DFT results

compound & space group & system & method & result \\
\hline
PtS2 & P63mc & - & r²SCAN+rVV10 & bulk modulus 51 GPa \\
La3Si6N11 & P4bm & - & DFT-r2SCAN & density 4.87 g/cm³; cohesive energy 6.15 eV/atom \\
ZnAl2GeSb4 & Pmn21 & - & r²SCAN+rVV10 & bulk modulus 56 GPa \\
NaGaTe2 & Pna21 & - & DD-r²SCANH with spin-orbit coupling & calculated band gap 2.6 eV \\
Cs3GaOS2(110) slab & P21/c & - & DFT-r2SCAN & surface energy 0.2 J/m² \\
Nb3VO5 & P21/m & - & r²SCAN+DMFT at 600 K with no U on the anions & weight of the conductivity under 0.5 eV by DMFT, as a share of the bands' 70 %; daylight transmittance of a metal's 10 nm film by DMFT 44 %; solar absorptance of a metal's flat surface by DMFT 45 %; absorption coefficient at 633 nm by DMFT 49.3 per μm; reflectance at 633 nm by DMFT 53 %; gap of the paramagnet in DMFT's optics 0.0 eV \\
Bi2MoO6 & Pca21 & temperature: 300 & r²SCAN+U & lattice thermal conductivity in its best direction at 300 K by the Boltzmann equation in r2SCAN+U 1.97 W/(m K); mean lattice thermal conductivity with one isotope of each element at 300 K by the Boltzmann equation in r2SCAN+U 1.65 W/(m K); share of the heat-carrying phonons' scattering that is by four-phonon collisions at 300 K by the Boltzmann equation in r2SCAN+U 12.7 %; free path beyond which half of the heat is carried at 300 K by the Boltzmann equation in r2SCAN+U 4.4 nm; lattice thermal conductivity along a at 300 K by the Boltzmann equation in r2SCAN+U 1.78 W/(m K); lattice thermal conductivity along b at 300 K by the Boltzmann equation in r2SCAN+U 1.17 W/(m K) \\
Sc2TiB4O & R-3m & (0001) surface & DFT-r2SCAN & surface energy 2.2 J/m² \\
GeSiO4 & C2221 & - & DFT-r2SCAN & shear modulus 33 GPa; Young's modulus 63 GPa \\
Cu3MoO6 & Pa-3 & - & DFT-r2SCAN & energy of formation -1.3 eV per atom \\
rock-salt SiC & Fm-3m & - & DFT-r2SCAN & net moment 0.0 μB per atom \\
Bi2MgO4 & P42/mbc & - & DFT-r2SCAN & density 7.44 g/cm³; energy above competing phases 13 meV/atom; cohesive energy 4.26 eV/atom \\
SnICl & Pnma & - & DFT-HSE06 & calculated least direct gap 3.06 eV; calculated band gap with spin-orbit coupling 2.82 eV \\
TaMo8Fe(100) slab & P4/m & - & DFT-r2SCAN & surface energy 3.1 J/m² \\
CdZn5Se3S3 & Pmm2 & - & DFT-HSE06 & volume 22 Å³ per atom \\
InGaAl2Bi3As & Cm & - & a learned potential, harmonic, on a structure that the potential relaxed and DFT didn't & lowest optical phonon at Γ (negative if imaginary) by a learned potential 30 cm⁻¹; highest phonon at Γ without the LO shift by a learned potential 316 cm⁻¹; lowest phonon among the waves that double the cell (negative if imaginary) by a learned potential 28 cm⁻¹; most imaginary phonon (negative, or 0 if there is none) by a learned potential 0 cm⁻¹; top of the phonon spectrum by a learned potential 322 cm⁻¹; mean phonon frequency by a learned potential 152 cm⁻¹ \\